First-principles data

Within DFT-r2SCAN, Ga2FeMn in Fm-3m, cubic (no spin) is found to have a volume of 11.9 Å³/atom.

Within DFT-r2SCAN, Sr2Sc2(B2O5)(BO3)2 in P-1 is found to have a formation energy of -3.17 eV/atom.

The (10-14) surface of Sr14Sn3As12 in R3 was studied in DFT-r2SCAN, where its surface energy equals 0.70 J/m2.

Within DFT-r2SCAN, AlIr2Mg in Fm-3m, cubic is found to have a volume of 13.9 Å³/atom.